| crystal | space group | case | functional | strain-induced change in total energy [meV per atom] | mean in-plane stress σ_∥ (positive = tensile) [GPa] |
|---|---|---|---|---|---|
| W2SSe3 | P2/m, #10 | +2% biaxial strain in the (001) plane, other dimensions held | optB88-vdW | 11.67 | 4.333 |